Simulation summary

r2SCAN predicts that distrontium iridium tetroxide (Sr2IrO4) [P4/mmm, #123] (biaxial ε∥ = -3%, (100) plane) has a unit cell dimension c of 3.290 Å, a density of 6.527 g/cm³, an average nearest-neighbor distance ⟨dNN⟩ of 2.115 Å, a shortest Ir–neighbor distance in the first coordination shell of 1.910 Å, a distance from iridium to the furthest atom in its first coordination sphere of 1.910 Å and a perpendicular strain ε⊥ along the (100) normal of 1.167 %.